Computed values

With r2SCAN meta-GGA, we obtain for Ni interface diffusion at the Rh(111) ∥ α-Al2O3(0001) CSL interface (Al-terminated) (periodic interface cell with 3:1 surface cells, 30° between the lattices, Al2O3 strain -2.2% × -2.2%) (remark: this method missed its lab check; an idealized interface; the cell's two interfaces act on each other across the thin layer) an activation energy including any defect formation (along [-101]) of 2.52 eV, an activation energy including any defect formation (along [1-21]) of 2.52 eV, an activation energy in the easiest direction minus the bulk's of -0.92 eV and an activation energy in the easiest direction minus the bulk's, plus the segregation energy of -1.17 eV. With RPBE, we obtain for in-plane Cl diffusion at the Ir(111)/TiN(111) coincidence interface (Ti-terminated TiN) (periodic interface cell with 16:13 surface cells, 13.9° between the lattices, TiN strain 0.8% × 0.8%) (remark: the same calculation in r2SCAN missed its lab check; an idealized interface) an activation energy including any defect formation (along [-101]) of 3.56 eV, an activation energy including any defect formation (along [1-21]) of 3.56 eV, an activation energy in the easiest direction minus the bulk's of 0.58 eV and an activation energy in the easiest direction minus the bulk's, plus the segregation energy of -1.50 eV.